Computed values

h-BN (No. 194), B–B complex (B$_{N}$–B$_{N}$), at the measured lattice, charge +1, spin 1/2, about Cs symmetry, nucleus: B with 2 N at 1.44 to 1.45 Å and 1 B at 1.79 Å, 1.79 Å from the atom with the most spin, mean of 2 alike; PBEsol on HSE06 geometries; isotropic ¹¹B hyperfine coupling a -6.49 MHz; axial ¹¹B hyperfine coupling b (A∥ = a + 2b) 0.52 MHz; quadrupole coupling eQVzz/h of ¹¹B 3.30 MHz; net spin on the atom (in its Voronoi cell) 0.007 electrons
beta-Si3N4 (P63/m), B on Si's site next to Mg on Si's site, charge 0, spin 1/2, about C1 symmetry, nucleus: B with 3 N at 1.48 to 1.50 Å, part of the defect, 2.75 Å from the atom with the most spin; PBEsol on HSE06 geometries; isotropic ¹¹B hyperfine coupling a 0.06 MHz; axial ¹¹B hyperfine coupling b (A∥ = a + 2b) 0.72 MHz; quadrupole coupling eQVzz/h of ¹¹B 3.09 MHz; net spin on the atom (in its Voronoi cell) 0.001 electrons
ZB GaAs, B–Ga complex (B$_{Ga}$–Ga$_{As}$), charge +1, spin 1/2, about Cs symmetry, nucleus: B with 1 Ga at 2.09 Å and 3 As at 2.14 to 2.16 Å, part of the defect, 2.09 Å from the atom with the most spin; PBEsol on HSE06 geometries (remark: probably depends on the cell's size); isotropic ¹¹B hyperfine coupling a -6.58 MHz; axial ¹¹B hyperfine coupling b (A∥ = a + 2b) -0.24 MHz; quadrupole coupling eQVzz/h of ¹¹B -0.89 MHz; net spin on the atom (in its Voronoi cell) 0.001 electrons
low quartz (SiO$_2$), B–Li complex (B$_{Si}$–Li$_{i}$), charge -1, spin 1/2, about C1 symmetry, nucleus: B with 4 O at 1.43 to 1.50 Å and 1 Li at 2.42 Å, part of the defect, 4.84 Å from the atom with the most spin; DFT-HSE06 (remark: this charge is never the stable one; in a test radical the isotropic part was over 25% off the all-electron value); isotropic ¹¹B hyperfine coupling a 0.66 MHz; axial ¹¹B hyperfine coupling b (A∥ = a + 2b) 0.37 MHz